DFT results

crystal & space group & system & method & minimum N-Ti distance [Å] & shortest distance from N to any Ti site of the undistorted host lattice [Å] & jump length of N [Å] \\
\hline
Ti (titanium) & P6$_{3}$/mmc & migration of the nitrogen interstitial, rate-limiting transition state for 3D diffusion, N adjacent to 5 Ti & DFT (r2SCAN) & 1.93 & 1.55 & 1.66 \\